Computed values

IrCu4Zn5 (space group P4/mmm, #123) was studied in DFT (r2SCAN), where its L* value equals 83, its a* equals 4, its b* equals 9 and its CIE 1976 a,b chroma equals 10.